Simulation summary

We ran AMSET without the carriers' screening of phonons (r²SCAN's bands fitted to HSE06's, with spin-orbit coupling) on ScInS3 in Fddd, #70 (temperature: 600, bands: hse06, carriers: holes, doping: 19) and found that its AMSET hole drift mobility at T = 600 K is 3 cm²/Vs, its AMSET hole mobility along the second-best axis at 600 K is 3 cm²/Vs, its fraction of hole scattering due to polar phonons in the pure crystal at 600 K is 98 %, its Fröhlich scattering rate for holes in the pristine material at 600 K is 335.3 per ps, its AMSET carrier mobility at a p-type doping level of 10¹⁹ cm⁻³ and T = 600 K is 3 cm²/Vs and its p-type conductivity at p = 10¹⁹ cm⁻³ and 600 K (AMSET) is 5 S/cm.
We ran DFT (r2SCAN) on TmIr3Ge7 in R-3c and found that its mean absorption cross section per unit volume of a small sphere in water at wavelengths from 400 to 700 nm is 7.3 μm² per μm³.
We ran DFT (r2SCAN) on BaP2 in P21/c, #14 and found that its elastic shear modulus is 23 GPa and its modulus of elasticity is 57 GPa.
When Hf2ZrPb in Cmcm, #63 is calculated with DFT (r2SCAN), the elastic shear modulus is 47 GPa and the modulus of elasticity is 123 GPa.
When Mg2CdSe3 in Cc, #9 is calculated with Meep, on r²SCAN with the gap of HSE06, the wire-grid polarization extinction ratio (PER) at 193 nm is 31.0 dB and the transmittance of the wire-grid polarizer at 193 nm is 26 %.
When AgSnTe2 in P4/mmm, #123 is calculated with r²SCAN+rVV10, the average volume per atom is 27.5 Å³/atom.
When Ti5Al2C3 in R-3m is calculated with phonons alone in r²SCAN, at 300 K, the r2SCAN electron mean free path at 300 K, including any spin-orbit correction is 12.4 nm and the intrinsic (phonon-limited) resistivity ρe-ph at T = 300 K (r²SCAN plus SOC correction, if any) is 15.78 μΩ-cm.
We ran DFT (r2SCAN) on the (11-20) surface of Hf6RuSb2 in P-62m and found that its γ_surf is 1.64 J m-2.
When kesterite-type Ag2ZnGeS4 is calculated with Boltzmann equation in r²SCAN+rVV10, the off-diagonal fraction κOD/κL at 300 K (BTE, r2SCAN) is 19.02 %, the lattice thermal conductivity anisotropy ratio κ_max/κ_min at 300 K (BTE, r2SCAN) is 1.30, the lattice contribution to the thermal conductivity along the least conducting axis at 300 K, calculated by solving the BTE with the r²SCAN functional is 0.57 W/mK, the mean relative spectral width of the phonon modes at 300 K from Boltzmann transport theory at the r²SCAN level is 4.36 % and the average lattice thermal conductivity at 300 K (r2SCAN+rVV10) is 0.687 W/mK.
We ran r²SCAN with independent particles and HSE06's gap, at long wavelengths on Ca3AgHf3F20 in P63/m, #176 (gap: HSE06, wavelength: 589, thickness: 500) and found that its static refractive index in the independent-particle approximation is 1.59 and its long-wavelength birefringence in the independent-particle approximation is 0.335.
When BaSrZr2O6 in P4/mmm, #123 is calculated with r²SCANh (remark: without LO-TO splitting), the top zone-centre optical mode is 770 cm⁻¹.
When LiCaAs in Pnma, #62 is calculated with Boltzmann equation in the hybrid HSE06, the fractional contribution of the wave-like channel to κph at T = 300 K (BTE, HSE06 force constants) is 4.00 %, the lattice thermal conductivity anisotropy ratio κ_max/κ_min at 300 K (BTE, HSE06) is 1.54, the min. principal κL (300 K, BTE, HSE06) is 4.05 W/mK, the mean relative phonon linewidth at 300 K (BTE, HSE06) is 1.40 % and the directionally averaged HSE06 κL at 300 K is 5.33 W/mK.
When Ca2NiAlO5 in Ima2, #46 is calculated with DFT (r2SCAN), the elastic shear modulus is 67 GPa and the modulus of elasticity is 175 GPa.
When AgPS in Pnma, #62 is calculated with r²SCAN+rVV10, the total magnetic moment per atom is 0.00 μB/atom.
We ran DFT (r2SCAN) on La3ZnSi3 in Cmcm, #63 and found that its total magnetic moment per atom is 0.14 μB/atom.
When Cu3SeBr2 in Imm2 is calculated with DFT (r2SCAN), the elastic shear modulus is 15 GPa and the modulus of elasticity is 40 GPa.